Computed values

compound & case & functional & remark & O 1s core-level shift (CLS) from the mean O binding energy in the pristine film [eV] \\
\hline
a-InGaZnO4 model prepared by cooling at 3 K/ps & O atom (neighbours Ga at 1.81 Å (which has 4 O), Zn at 1.88 Å (4 O), In at 2.10 Å (5 O); 3.72 Å from the defect) at an O vacancy holding one H (charge -1; as H on metal; the missing O was bonded to 2 In and 1 Zn; nearest metals Zn at 1.4 Å, Ga at 1.5 Å, In at 2.4 Å, Zn at 2.9 Å and Zn at 3.5 Å) & r2SCAN ΔSCF & not checked against measurements; a learned potential made the glass; metals trap two of the electrons, and in HSE06 such forms are almost never as stable as charge +1; without the cell's charged background, about 0.2 eV higher per unit of positive charge & -0.57 \\
amorphous In-Zn-O with In:Zn = 5:1 & O atom (neighbours Zn at 2.01 Å (which has 4 O), In at 2.09 Å (6 O), In at 2.13 Å (6 O), In at 2.35 Å (6 O)), defect-free, quenched sample 1 & HSE06 ΔSCF on r2SCAN geometries & not checked against measurements; a learned potential made the glass & 0.08 \\